Calculated properties

gas-phase dissociative ionization e⁻ + InMe(OiPr) → InMe + OiPr⁺ (rearranged) + 2 e⁻ | r2SCAN-D4//ωB97X-D3(BJ) (remark: not checked against measurements) | thermodynamic energy threshold E_thr at 0 K: 7.68 eV
gas-phase ion-pair formation e⁻ + AlMe2(AsH3) → AlMe(AsH3)⁺ + CH3⁻ + e⁻ | PBE0-D3(BJ)//ωB97X-D3(BJ) (remark: not checked against measurements) | thermodynamic energy threshold E_thr at 0 K: 8.87 eV
gas-phase EI fragmentation pathway IrOBr₄ + e⁻ → IrBr₄ + O⁺ + 2e⁻ | CCSD(T)//ωB97X-D3(BJ) (remark: not checked against measurements; some of this molecule's thresholds have a large triples correction; a ground state's spin is unsure) | thermodynamic energy threshold E_thr at 0 K: 16.67 eV
gas-phase ion-pair formation e⁻ + InCl2(SMe) → InCl(SMe)⁺ + Cl⁻ + e⁻ | CCSD(T)//ωB97X-D3(BJ) (remark: not checked against measurements) | thermodynamic energy threshold E_thr at 0 K: 7.66 eV
electron-impact dissociative attachment of CoCl₂ gas forming CoCl and Cl⁻ | CCSD(T)//ωB97X-D3(BJ) (remark: not checked against measurements; spin-contaminated) | thermodynamic energy threshold E_thr at 0 K: 0.90 eV
gas-phase dissociative ionization e⁻ + Ti(C5Me5)(OMe) → Ti(C5Me5) + OCH3⁺ (rearranged) + 2 e⁻ | B2GP-PLYP-D3(BJ)//ωB97X-D3(BJ) (remark: not checked against measurements; a ground state's spin is unsure) | thermodynamic energy threshold E_thr at 0 K: 12.28 eV
the gas-phase dissociative electron attachment e⁻ + VBr → V + Br⁻ | r2SCAN-D4//ωB97X-D3(BJ) (remark: not checked against measurements; a ground state's spin is unsure) | thermodynamic energy threshold E_thr at 0 K: 1.02 eV
electron-induced dipolar dissociation of gaseous ZrH₃(SH) into H⁻ and ZrH₂(SH)⁺ | r2SCAN-D4//ωB97X-D3(BJ) (remark: not checked against measurements) | thermodynamic energy threshold E_thr at 0 K: 9.46 eV
the gas-phase dissociative ionization e⁻ + Pt(OH) → Pt + OH⁺ + 2 e⁻ | r2SCAN-D4//ωB97X-D3(BJ) (remark: not checked against measurements; a ground state's spin is unsure) | thermodynamic energy threshold E_thr at 0 K: 16.31 eV
gas-phase ion-pair formation e⁻ + YCl2(OEt) → YCl(OEt)⁺ + Cl⁻ + e⁻ | PBE0-D3(BJ)//ωB97X-D3(BJ) (remark: not checked against measurements) | thermodynamic energy threshold E_thr at 0 K: 7.60 eV
gas-phase dissociative electron attachment e⁻ + GaMe2(iBu) → GaMe(iBu) + CH3⁻ | PBE0-D3(BJ)//ωB97X-D3(BJ) (remark: not checked against measurements) | thermodynamic energy threshold E_thr at 0 K: 3.18 eV
gas-phase ion-pair formation e⁻ + HfCp(NH2)2 → HfCp(NH2)⁺ + NH2⁻ + e⁻ | PBE0-D3(BJ)//ωB97X-D3(BJ) (remark: not checked against measurements) | thermodynamic energy threshold E_thr at 0 K: 9.69 eV
the gas-phase dissociative electron attachment e⁻ + AlMe(OH)2 → Al(OH)2 + CH3⁻ | PBE0-D3(BJ)//ωB97X-D3(BJ) (remark: not checked against measurements) | thermodynamic energy threshold E_thr at 0 K: 3.52 eV
the gas-phase dissociative electron attachment e⁻ + MoO2Cl2(OMe2) → MoO2Cl(OMe2)⁻ (as loosely held pieces) + Cl | ωB97M-V//ωB97X-D3(BJ) (remark: not checked against measurements; a ground state's spin is unsure) | thermodynamic energy threshold E_thr at 0 K: 1.77 eV
gas-phase ion-pair formation e⁻ + TaEtCl4 → TaEtCl3⁺ (rearranged) + Cl⁻ + e⁻ | PBE0-D3(BJ)//ωB97X-D3(BJ) (remark: not checked against measurements) | thermodynamic energy threshold E_thr at 0 K: 6.96 eV
gas-phase dissociative electron attachment e⁻ + MgMeCl → MgCl + CH3⁻ | CCSD(T)//ωB97X-D3(BJ) (remark: not checked against measurements) | thermodynamic energy threshold E_thr at 0 K: 2.69 eV
gas-phase dissociative electron attachment e⁻ + C5Me5H → C9H13 (SMILES CC1=C(C)C(C)=C(C)[CH]1) + CH3⁻, parent molecule: pentamethylcyclopentadiene | PBE0-D3(BJ)//ωB97X-D3(BJ) (remark: not checked against measurements) | thermodynamic energy threshold E_thr at 0 K: 2.83 eV
gas-phase ion-pair formation e⁻ + Hhfac → CF3C(OH)CHCO⁺ + CF3⁻ + e⁻, parent molecule: hexafluoroacetylacetone (enol) | PBE0-D3(BJ)//ωB97X-D3(BJ) (remark: not checked against measurements) | thermodynamic energy threshold E_thr at 0 K: 9.04 eV
gas-phase electron-impact dissociative ionization e + SiF₃(OSiH₃) → SiF₃⁺ + SiH₃O + 2e | ωB97M-V//ωB97X-D3(BJ) (remark: not checked against measurements) | thermodynamic energy threshold E_thr at 0 K: 15.19 eV
gas-phase dissociative ionization e⁻ + SiEt → Si⁺ + C2H5 + 2 e⁻ | PBE0-D3(BJ)//ωB97X-D3(BJ) (remark: not checked against measurements) | thermodynamic energy threshold E_thr at 0 K: 10.96 eV
gas-phase dissociative ionization e⁻ + BCl3(PMe3) → BCl2(PMe3) + Cl⁺ + 2 e⁻ | B2GP-PLYP-D3(BJ)//ωB97X-D3(BJ) (remark: not checked against measurements) | thermodynamic energy threshold E_thr at 0 K: 17.53 eV
NH₂⁻ + Nb(NH₂)₃ fragmentation channel in DEA to gaseous Nb(NH₂)₄ | CCSD(T)//ωB97X-D3(BJ) (remark: not checked against measurements) | thermodynamic energy threshold E_thr at 0 K: 3.25 eV
gas-phase ion-pair formation e⁻ + SnCl3(OPh) → SnCl3⁻ + OPh⁺ + e⁻ | PBE0-D3(BJ)//ωB97X-D3(BJ) (remark: not checked against measurements) | thermodynamic energy threshold E_thr at 0 K: 6.89 eV
gas-phase ion-pair formation e⁻ + SiMe2(OH) → SiMe(OH)⁺ + CH3⁻ + e⁻ | PBE0-D3(BJ)//ωB97X-D3(BJ) (remark: not checked against measurements) | thermodynamic energy threshold E_thr at 0 K: 10.44 eV